Simulation summary

When the aqueous cleavage of the B-N bond of B(OH)2-NHBH2 (a cluster model of boron nitride) by HF with H3O⁺ (3 extra explicit H2O, [preassociated etchant] = 1 M, associative mechanism) is calculated with ωB97M-V/SMD//B3LYP-D4 (remark: this method missed its lab check), the relative electronic energy of intermediate 3 (adduct, separated reactants as zero) is -27.5 kJ/mol, the electronic energy of the fourth transition state relative to the separated reactants (B-N breaks and H transfer) is -19.6 kJ/mol and the electronic energy of the post-reaction complex with respect to the separated reactants is -67.2 kJ/mol.

We ran PBEsol on HSE06 geometries on a N interstitial defect next to an O interstitial defect in 4H-SiC (P63mc) (4H polytype, charge +2, spin 1/2, about Cs symmetry, nucleus: Si with 4 C at 1.85 to 1.90 Å, 2.77 Å from the atom with the most spin, mean of 2 alike) (remark: the isotropic part lacks core polarization) and found that its ²⁹Si isotropic hf coupling (A_xx + A_yy + A_zz)/3 is -54.6 MHz and its ²⁹Si anisotropic hyperfine parameter b (with A∥ = a + 2b) is -7.20 MHz.

When a C atom (in C6H6N; bonded to H and 2 C, and to Y of the surface; one of 2 alike) of the adsorbed product of the step OH* + aniline → NHPh* + H2O on hydroxylated (111) surface of bixbyite-type Y2O3 with a bridging OH coverage of 3.1 nm⁻² (adsorbed at a surface density of 0.52 × 10¹⁴ per cm²) is calculated with r²SCAN+rVV10 (remark: the product may have lower forms), the C-H bond distance is 1.09 Å, the shortest C-C bond distance is 1.38 Å, the largest bonded C–C distance is 1.43 Å, the bond length between adsorbate C and surface Y is 2.87 Å and the Δz above the uppermost heavy atom of the adsorbate-free surface is 1.3 Å.

We ran HSE06 (partly with r²SCAN force constants) + T-matrix and Boltzmann transport on Li on a lattice site in cubic diamond (C) (q = +1, spin moment 2 μB, Li relaxed off-site, defect density 1e20 cm⁻³, without phonon-carrier scattering) (remark: the same calculation in r2SCAN missed its lab check on dopants that give free carriers; leaves out scattering by the defect's spin or reorientation; from a small supercell, whose images affect the defect strongly; rough, as a distortion around the defect is nearly unstable) and found that its average inverse relaxation time for phonon-defect scattering at 4 THz (force-constant change ΔK only) is 0.68 ns⁻¹, its average inverse relaxation time for phonon-defect scattering at 6 THz (force-constant change ΔK only) is 4.3 ns⁻¹, its average inverse relaxation time for phonon-defect scattering at 8 THz (force-constant change ΔK only) is 20 ns⁻¹, its average inverse relaxation time for phonon-defect scattering at 12 THz (force-constant change ΔK only) is 210 ns⁻¹, its average inverse relaxation time for phonon-defect scattering at 16 THz (force-constant change ΔK only) is 150 ns⁻¹ and its average inverse relaxation time for phonon-defect scattering at 24 THz (force-constant change ΔK only) is 120 ns⁻¹.

We ran r²SCAN+rVV10 on a freestanding polar orthorhombic (Pmn2_1) HfO2 (101) slab with 4 cation layers (surfaces labeled by the direction of P in the as-cut film, nothing adsorbed, axes of the 3.4 × 5.1 × 3.8 Å cell) (remark: not checked against measurements; the film left that phase as it relaxed, and what it became depends on the search; the k-mesh can miss a band edge) and found that its ionisation energy of the positively polarised face is 7.45 eV, its VBM depth below the vacuum level of the negative polar face is 7.45 eV, its E_ea (positively polarised face) is 3.25 eV, its depth of the conduction band minimum below the vacuum level of the negative polar face is 3.25 eV and its theoretical band gap (counting any surface states) is 4.20 eV.

When the reaction Ti(hfac)4* → Ti vacancy + Ti(hfac)4(g) at a top Ti atom (originally bonded to 4 O and 2 F) on fluorinated anatase TiO2(101) with an F coverage of 10.3 nm⁻² (lateral cell area of 1.16 nm²) is calculated with HSE06-D3(BJ)//r²SCAN+rVV10 (remark: not checked against measurements; crowded by its periodic images), the energy change on desorption of the etch product is 1.91 eV.

We ran HSE06 on r²SCAN geometries on a hydroxyl's H at interstitial H (charge +1) in a-InGaZnO4 model prepared by cooling at 270 K/ps (remark: such values missed their lab check, which had only other elements; a learned potential made the glass; some sites include a lasting rearrangement of the glass) and found that its average absolute value of C_Q(²H) across 32 sites is 0.247 MHz, its smallest absolute ²H quadrupole coupling constant C_Q among 32 sites is 0.129 MHz, its maximum magnitude of the ²H quadrupolar coupling constant C_Q over 32 sites is 0.309 MHz, its ²H NQCC (C_Q) magnitude scatter (1σ, N = 32 sites) is 0.050 MHz, its magnitude of the ²H NQCC C_Q, 6-site average for O–H groups bound through O to 2 In and 1 Zn is 0.254 MHz and its magnitude of the ²H NQCC C_Q, 4-site average for O–H groups bound through O to 1 In and 1 Ga is 0.238 MHz.

We ran r²SCAN+rVV10 on the etch step (*Si)SiI3 + I(g) → *Si• + SiI4(g) (I• breaking the last Si-Si back bond) on H-terminated Si(111) with one H per top-layer Si atom (lateral cell area of 1.15 nm²) (remark: not checked against measurements; without the halogen atom's spin-orbit coupling) and found that its adsorption energy of the unreacted molecule (negative = exothermic) is -0.64 eV and its energy of the separated products relative to the separated reactants is -0.30 eV.

We ran HISS on interstitial H near the interface of Si3N4 on Si(001) (0.3 Å into the Si from interface 2, bonded to 1 N at charge +1, bonded to 1 N at charge -1) (remark: one site in one model; the H stays a proton, with its electrons on the stack's own atoms; the same calculation in HSE06 missed its lab check) and found that its defect level (+1/0) above E_V of silicon is 0.96 eV.

We ran DD-RSH-CAM on a Mg interstitial defect in alpha-AlF3 (R-3c) (remark: the guest may have taken a host atom's site) and found that its d_NN(Mg–F) at q = 0 is 1.83 Å.

When SnH2(CF3)⁺ formation from gas-phase SnH3(CF3) (e⁻ + SnH3(CF3) → SnH2(CF3)⁺ + H + 2e⁻) is calculated with r²SCAN-D4//ωB97X-D3(BJ) (remark: not checked against measurements), the 0 K thermochemical limit for the reaction is 11.19 eV.

We ran RPBE on zinc cluster containing 2 atoms, supported on tungsten(110) (adsorbed without reacting with the surface) (remark: the same calculation in r2SCAN+rVV10 missed its lab check) and found that its energy of the heaped or upright form less the flat-lying form is 0.87 eV.

We ran PBEsol (partly with r²SCAN force constants) + T-matrix and Boltzmann transport on the aluminum monovacancy (V_Al) in corundum (Al2O3) (charge state -3, free-carrier scattering neglected, defect concentration 1 × 10²⁰ cm⁻³, directionally averaged) (remark: the same calculation in r2SCAN missed its lab check on dopants that give free carriers; the defect's scattering is probably a little low; the change in the bonds probably reaches beyond the atoms calculated; a lower structure may have been missed; this charge state may not be the stable one) and found that its relative reduction in κ_ph (300 K) is 24 % and its defect contribution to the thermal resistivity at 300 K is 8.7 m K/kW.

When the gas-phase dissociation Nb(NtBu)F3 → NbF3 + NtBu is calculated with r²SCAN-D4//ωB97X-D3(BJ) (remark: not checked against measurements; a ground state's spin is unsure), the D_0 is 5.61 eV.

We ran scalar-relativistic r²SCAN on an isolated neutral H–Pt atom pair (classical trajectories on the repulsive branch of the lowest potential curve found, H impinging on stationary Pt, laboratory impact energy) (remark: not checked against measurements) and found that its elastic stopping cross section at 101 eV is 1.20 eV Å², its elastic stopping cross section at 302 eV is 1.83 eV Å², its elastic stopping cross section at 1005 eV is 2.39 eV Å² and its elastic stopping cross section at 3016 eV is 2.65 eV Å².

We ran HSE06-D3(BJ)//r²SCAN+rVV10 on the reaction N-H* + B2H6 → N-B2H5* + H2 on amorphous Si3N4 with 4.3 NH2 and 4.3 NH per nm² (1.16 nm² cell) (remark: r2SCAN+rVV10 missed its lab check on barriers; a higher saddle may lie on the way; its edge-sharing tetrahedra may be unusually reactive; one patch of a glass that a learned potential made; other bonds change too; the saddle may be that of another motion; the slab has a lower form) and found that its reaction barrier from the adsorbed state is 2.08 eV and its saddle-point energy relative to the isolated reactants is 1.63 eV.

When substitutional Si on the Be site in bromellite (BeO) (charge state +2, free-carrier scattering neglected, defect concentration 1 × 10²⁰ cm⁻³, directionally averaged) is calculated with r²SCAN + T-matrix and Boltzmann transport (remark: this method missed its lab check on dopants that give free carriers; the defect's scattering is probably a little low), the k_L (T = 300 K, boundary scattering length 20 nm) is 43.0 W m-1 K-1, the k_L (T = 300 K, boundary scattering length 100 nm) is 92.1 W m-1 K-1 and the k_L (T = 300 K, boundary scattering length 1000 nm) is 151 W m-1 K-1.

When *CH3NH2 → *CH3NH + *H on NbSi2(10-12) (Si-terminated) is calculated with optB88-vdW//rev-vdW-DF2 (remark: the same calculation in rev-vdW-DF2 missed its lab check; the surface itself rearranges), the transition-state energy relative to the adsorbed reactant is 1.02 eV.

When initially bare GaN(10-10), after replacing 1.0 N per nm² by 3 Cl each (0.99 nm² cell) is calculated with r²SCAN+rVV10 (remark: from a provisional projection), the mean ICOHP of the intact Ga–N back bonds before modification, for surface Ga bonded to 1 Cl of the added atoms is -5.96 eV and the average Ga-N back-bond ICOHP after surface modification (unbroken bonds, surface Ga with 1 added Cl) is -5.68 eV.

When the H-transfer step from adsorbed CH3NH2 to the Cu(111) surface, CH3NH2* → CH2NH2* + H* is calculated with rev-vdW-DF2 (remark: this method missed its lab check), the transition-state energy relative to the adsorbed reactant is 1.49 eV and the E_a,app (from the gas-phase reactant) is 0.66 eV.

We ran RPBE//rev-vdW-DF2 on the SiH3OH* fragmentation step giving SiH3* + OH* on an Ru(10-15) slab (remark: it probably has a faster way to split; only an estimate, as no saddle converged; a reactant or product has no intact minimum) and found that its E_a,app (from the gas-phase reactant) is -0.78 eV.

When the reaction Al(dmap)* → Al* + dmap* on Al/Ni-terminated NiAl(110) (dmap: 1-dimethylamino-2-propoxide) is calculated with harmonic transition-state theory on RPBE//rev-vdW-DF2 (remark: DFT didn't follow the whole path), the log10(k_f/s⁻¹) at 200 °C is -13.0, the log10(k_f/s⁻¹) at 300 °C is -8.6, the log10(k_f/s⁻¹) at 400 °C is -5.4 and the log10 of the reverse rate constant in s⁻¹ at 300 °C, per site at unit coverages is 8.0.

We ran r²SCAN-D4/SMD//B3LYP-D4 with 12 explicit outer waters on the aqueous equilibrium [TeOF(OH)4]⁻ + HF ⇌ [TeOF2(OH)3]⁻ + H2O (remark: not checked against measurements, and ωB97M-V/SMD's mean absolute error on binding constants is 1.8 log units) and found that its log K value for the reaction at 25 °C is -2.0.

We ran ωB97M-V//PBE0-D3(BJ) on the gas-phase reaction VCl3Br → VCl3 + Br (remark: unsure, as CCSD(T) disagrees) and found that its reaction enthalpy for bond cleavage at 298 K is 201.2 kJ/mol, its reaction free energy at 298 K and 1 bar is 162 kJ/mol, its reaction free energy at 500 K and 1 bar is 135 kJ/mol and its reaction free energy at 700 K and 1 bar is 108 kJ/mol.

When the CCHCHCCHCO* fragmentation step giving CHCCHCHC* + CO* on an Ir(111) slab is calculated with harmonic transition-state theory on rev-vdW-DF2 (remark: this method missed its lab check on barriers), the log10(k_f/s⁻¹) at 200 °C is 8.8, the log10(k_f/s⁻¹) at 300 °C is 9.7, the log10(k_f/s⁻¹) at 400 °C is 10.3 and the log10 of the reverse rate constant in s⁻¹ at 300 °C, per site at unit coverages is 0.4.

When an O atom (neighbours Ga at 1.87 Å (which has 4 O), Zn at 1.95 Å (4 O), In at 2.15 Å (6 O), In at 2.24 Å (6 O)) in amorphous 1:3:2 indium-gallium-zinc oxide (undefected host, quenched structure no. 2, broadening width 1 eV, energies corrected to reproduce the experimental peak in ZnO) is calculated with LAK with a full core hole on r²SCAN geometries (remark: such values missed their lab check; a learned potential made the glass), the O K-edge onset energy (σ = 0.25 Mb) is 532.64 eV, the center of gravity of the O K-edge absorption from 528 to 548 eV is 538.72 eV, the 1st peak energy in O K-XANES (of 2 peaks) is 534.3 eV and the energy of the 2nd of 2 peaks in the O K-edge XANES is 538.2 eV.

We ran r²SCAN+rVV10 on wz-GaN:Ca,Si with 16.7% Ca and 16.7% Si as percentages of all cation sites ((0001) film, biaxial strain ε = +2%, one quasi-random cation arrangement in a Ga32Ca8Si8N48 cell) and found that its average Born effective charge of N perpendicular to the c axis is -2.70 e and its mean BEC of N along c is -2.76 e.

When the transition state of the gas-phase reaction Hf(MeCp)2(CH3)2 + SiH3OH → Hf(OSiH3)(MeCp)(CH3)2 + MeCpH (singlet path; second reactant: a molecular model of a lone silanol, in its smallest model; surface modeled: silica; MeCpH: 1-methylcyclopentadiene) is calculated with ωB97X-D3(BJ), the breaking Hf–C bond length is 2.62 Å, the breaking-bond Hf-C MBO is 0.72, the breaking H–O bond length is 1.24 Å, the breaking-bond H-O MBO is 0.36, the r(Hf–O) for the bond being formed is 2.14 Å and the Mayer bond order between the bond-forming Hf and O atoms is 0.52.

We ran r2SCAN on interstitial Cl in amorphous In-Ga-Zn oxide (In:Ga:Zn = 3:1:1) (charge -1, as a chloride ion, with Cl bonded to In at 2.60 Å, In at 2.65 Å, In at 2.85 Å) (remark: a learned potential made the glass) and found that its maximum harmonic wavenumber ν̃_max of the defect atoms, host held fixed is 238 1/cm and its Bader charge on that Cl atom is -0.69 e.

We ran HSE06 on substitutional Zr on the Al site in AlN (most stable geometry for each charge state) (remark: not checked against measurements) and found that its ε(0/-1) − E_VBM at ΔV/V = -1.5% (hydrostatic) is 5.250 eV, its ε(0/-1) − E_VBM at ΔV/V = +1.5% (hydrostatic) is 5.195 eV, its ε(0/-1) − E_VBM at -2% biaxial (001) strain is 5.460 eV, its ε(0/-1) − E_VBM at +2% biaxial (001) strain is 4.982 eV, its thermodynamic transition level (0/-1) relative to the valence band maximum, uniaxial stress along [100] giving -1% strain, energetically preferred orientation is 5.288 eV and its thermodynamic transition level (0/-1) relative to the valence band maximum, uniaxial stress along [100] giving +1% strain, energetically preferred orientation is 5.199 eV.

When a 3C-SiC crystal (F-43m) with 1.5×10²¹ boron atoms per cubic centimeter incorporated on 3.12% of its silicon sites (neutral dopants in a periodic supercell, undoped r2SCAN lattice parameters, without SOC) is calculated with LAK on r²SCAN geometries (remark: not checked against measurements), the Fermi energy measured down from the top of the valence band in the dopant-free host with as many holes and a uniform neutralizing background is 0.162 eV.

We ran PBE0-D3(BJ)//ωB97X-D3(BJ) on the I⁻ + LuI⁺ ion-pair channel of gas-phase LuI2 under electron impact (remark: not checked against measurements) and found that its 0 K thermochemical limit for the reaction is 7.07 eV.